1T-palladium diselenide (space group P3̄m1), +2% uniaxial strain parallel to [11̄00] | r²SCAN-L | reflectance (589 nm) 69.64 % | n(589 nm) 2.589 | optical extinction coefficient at a wavelength of 589 nm 4.607 | n(193 nm) 1.666 | optical extinction coefficient at a wavelength of 193 nm 0.795
B2 TiRu (space group Pm-3m), -1.5% uniaxial strain along [111], other dimensions held | DFT-PBEsol | reflectance (589 nm) 61.08 % | n(589 nm) 5.691 | optical extinction coefficient at a wavelength of 589 nm 3.704 | n(193 nm) 0.877 | optical extinction coefficient at a wavelength of 193 nm 2.917